CoAgSnGe2 [P1] by the learned potential PET-OMATPES, at its own relaxed structure and not DFT's -> equilibrium volume predicted by a machine-learned interatomic potential 20.04 Å³/atom, MLIP formation energy (MLIP-relaxed structures) 0.052 eV/atom, MLIP energy above competing phases (MLIP-relaxed structures) 94 meV/atom
trigonal W₃Ge₂ [P3̄m1] by the learned potential PET-MAD, at its own relaxed structure and not DFT's -> equilibrium volume predicted by a machine-learned interatomic potential 19.62 Å³/atom, MLIP formation energy (MLIP-relaxed structures) 0.117 eV/atom, MLIP energy above competing phases (MLIP-relaxed structures) 117 meV/atom
monoclinic strontium scandate [P2/c] by the learned potential PET-MAD, at its own relaxed structure and not DFT's -> equilibrium volume predicted by a machine-learned interatomic potential 14.53 Å³/atom, MLIP formation energy (MLIP-relaxed structures) -3.607 eV/atom, MLIP energy above competing phases (MLIP-relaxed structures) 59 meV/atom
Sc2Si [Amm2] by the learned potential PET-MAD, at its own relaxed structure and not DFT's -> equilibrium volume predicted by a machine-learned interatomic potential 20.84 Å³/atom, MLIP formation energy (MLIP-relaxed structures) -0.677 eV/atom, MLIP energy above competing phases (MLIP-relaxed structures) 59 meV/atom
Ga6B5 [P21] by the learned potential PET-MAD, at its own relaxed structure and not DFT's -> equilibrium volume predicted by a machine-learned interatomic potential 14.63 Å³/atom, MLIP formation energy (MLIP-relaxed structures) 0.224 eV/atom, MLIP energy above competing phases (MLIP-relaxed structures) 224 meV/atom
orthorhombic Sn₂InNb₂ [Cmce] by the learned potential PET-MAD, at its own relaxed structure and not DFT's -> equilibrium volume predicted by a machine-learned interatomic potential 21.24 Å³/atom, MLIP formation energy (MLIP-relaxed structures) -0.154 eV/atom, MLIP energy above competing phases (MLIP-relaxed structures) -2 meV/atom
monoclinic MgY₂O₄ [P2₁/m] by the learned potential PET-MAD, at its own relaxed structure and not DFT's -> equilibrium volume predicted by a machine-learned interatomic potential 14.71 Å³/atom, MLIP formation energy (MLIP-relaxed structures) -3.472 eV/atom, MLIP energy above competing phases (MLIP-relaxed structures) 163 meV/atom
GaSiO2 [Im-3m] by the learned potential PET-MAD, at its own relaxed structure and not DFT's -> equilibrium volume predicted by a machine-learned interatomic potential 15.47 Å³/atom, MLIP formation energy (MLIP-relaxed structures) -1.940 eV/atom, MLIP energy above competing phases (MLIP-relaxed structures) 324 meV/atom
orthorhombic vanadium diphosphide [Cmcm] by the learned potential PET-OMATPES, at its own relaxed structure and not DFT's -> equilibrium volume predicted by a machine-learned interatomic potential 14.35 Å³/atom, MLIP formation energy (MLIP-relaxed structures) -0.536 eV/atom, MLIP energy above competing phases (MLIP-relaxed structures) 95 meV/atom
orthorhombic Sn₂BaO₅ [Pbam] by the learned potential PET-MAD, at its own relaxed structure and not DFT's -> equilibrium volume predicted by a machine-learned interatomic potential 14.94 Å³/atom, MLIP formation energy (MLIP-relaxed structures) -2.193 eV/atom, MLIP energy above competing phases (MLIP-relaxed structures) 49 meV/atom
Sr2SO3 [C2] by the learned potential PET-MAD, at its own relaxed structure and not DFT's -> equilibrium volume predicted by a machine-learned interatomic potential 18.04 Å³/atom, MLIP formation energy (MLIP-relaxed structures) -2.474 eV/atom, MLIP energy above competing phases (MLIP-relaxed structures) 155 meV/atom
monoclinic K₂SiN₂ [P2₁/c] by the learned potential PET-MAD, at its own relaxed structure and not DFT's -> equilibrium volume predicted by a machine-learned interatomic potential 16.10 Å³/atom, MLIP formation energy (MLIP-relaxed structures) -0.599 eV/atom, MLIP energy above competing phases (MLIP-relaxed structures) 120 meV/atom
monoclinic TiAuCuSe₃ [Cm] by the learned potential PET-MAD, at its own relaxed structure and not DFT's -> equilibrium volume predicted by a machine-learned interatomic potential 22.06 Å³/atom, MLIP formation energy (MLIP-relaxed structures) -0.619 eV/atom, MLIP energy above competing phases (MLIP-relaxed structures) 125 meV/atom
trigonal Mo₃AuTe₈ [P3m1] by the learned potential PET-MAD, at its own relaxed structure and not DFT's -> equilibrium volume predicted by a machine-learned interatomic potential 27.46 Å³/atom, MLIP formation energy (MLIP-relaxed structures) -0.163 eV/atom, MLIP energy above competing phases (MLIP-relaxed structures) 102 meV/atom
tetragonal RuSi₂ [P4/mmm] by the learned potential PET-MAD, at its own relaxed structure and not DFT's -> equilibrium volume predicted by a machine-learned interatomic potential 14.18 Å³/atom, MLIP formation energy (MLIP-relaxed structures) -0.390 eV/atom, MLIP energy above competing phases (MLIP-relaxed structures) 161 meV/atom [experiment: RuSi2 (phase not stated): formation enthalpy = -16 kcal/mol (298 K)]
hexagonal Al₂C [P6₃/mmc] by the learned potential PET-MAD, at its own relaxed structure and not DFT's -> equilibrium volume predicted by a machine-learned interatomic potential 13.46 Å³/atom, MLIP formation energy (MLIP-relaxed structures) -0.044 eV/atom, MLIP energy above competing phases (MLIP-relaxed structures) 115 meV/atom